DFT results

## PtPd2Ba6 in Pnnm
r2SCAN results
D(EF): 0.42 per eV per atom

## BaH4I2O10·2H2O in C2/c
HSE06 results
calculated direct band gap: 4.15 eV
calculated band-gap energy (incl. SOC): 4.15 eV
calculated minimum direct band gap with spin-orbit coupling: 4.15 eV

## Rh2Eu3B2N3 in I4/mmm
r2SCAN results
volume per atom: 14.1 A^3/atom

## Al2O3 in C2/c
r2SCAN results
elastic constant C46: 10.0 GPa

## YAgSn2Se4 in P2/m
r²SCAN+rVV10 results
mean atoms-in-molecules (AIM) charge on Ag: 0.38 e
mean atoms-in-molecules (AIM) charge on Y: 1.93 e
mean atoms-in-molecules (AIM) charge on Sn: 0.96 e
mean atoms-in-molecules (AIM) charge on Se: -1.06 e

## YAuSe2 in P-421m
r2SCAN results
in-plane electron effective mass m*ab: 0.22 m0
effective electron mass in the c direction: 0.30 m0

## AlZn16Ca2 in R3m
r2SCAN results
average Bader volume per Ca atom: 13.9 Å3
average Bader volume per Zn atom: 16.2 Å3
average Bader volume per Al atom: 14.5 Å3

## Pd2HfSi2 in I4/mmm
r2SCAN results
CIE 1976 lightness: 75
a*: -2
b* value: 7
chroma in the CIE L*a*b* colour space: 7

## C12H18CuN4O4 in P21
r²SCAN+rVV10 results
H–O nearest-neighbor distance: 0.97 Å
N–H nearest-neighbor distance: 1.02 Å
H–C nearest-neighbor distance: 1.08 Å
C–O nearest-neighbor distance: 1.26 Å
N–C nearest-neighbor distance: 1.32 Å
first-neighbor distance r(C–C): 1.39 Å

## AlB12H12 in P-1
HSE06 results
calculated direct band gap: 2.04 eV

## CrW3B3 in Cmcm
r2SCAN results
volume per atom: 10.5 A^3/atom

## BiFe3Y3 in P63/m
r2SCAN results
Fermi-level density of states g(EF) in the presence of SOC: 0.64 per eV per atom

## Zr3RuCu in Cmcm
r2SCAN results
unscreened Drude plasma energy: 2.97 eV
minimum Drude plasma frequency over polarization directions: 2.69 eV
lowest volume plasmon energy Ep: 15.24 eV
−ε1/ε2 at 633 nm: 0.10
solar absorptance at zero transmittance: 39 %
luminous transmittance of a 10 nm thick film: 21 %

## CsSrNpBr6 in P-31c
r²SCAN+U results
average Bader volume per Cs atom: 41.5 Å3
average Bader volume per Sr atom: 19.8 Å3
average Bader volume per Np atom: 22.5 Å3
average Bader volume per Br atom: 45.2 Å3

## CrMoW4 in P4/mmm
r2SCAN results
unscreened Drude plasma energy: 6.65 eV
minimum Drude plasma frequency over polarization directions: 6.57 eV
lowest volume plasmon energy Ep: 15.92 eV
solar absorptance at zero transmittance: 37 %
luminous transmittance of a 10 nm thick film: 16 %
width of the hyperbolic region: 0.00 eV

## PtCoO4 in P21/c
r²SCAN+U results
elastic constant C46: -47.7 GPa